Computed values

V_O near the a-Al2O3/a-InGa3Zn2O8 interface, 0.7 Å from interface 1 on the amorphous Al2O3 side by TASK (remark: one site in one model; one charge is only metastable; the same calculation in HSE06 missed its lab check) -> transition level above valence band of amorphous InGa3Zn2O8 (+1/0) 2.75 eV